DD-PBE0 on HSE06 geometries predicts that a pair made of Be at the Si position and F at the C position in 4H-SiC (P6$_{3}$mc) (4H polytype, charge 0, spin 1/2, on the hexagonal site of Si and the quasi-cubic site of C, about C1 symmetry, nucleus: Be with 3 C at 1.79 to 1.80 Å, part of the defect, 3.58 Å from the atom with the most spin) (remark: this charge is never the stable one) has an isotropic ⁹Be hyperfine coupling a of -0.38 MHz, an axial ⁹Be hyperfine coupling b (A∥ = a + 2b) of -0.40 MHz, a quadrupole coupling eQVzz/h of ⁹Be of 2.24 MHz and a net spin on the atom (in its Voronoi cell) of 0.022 electrons.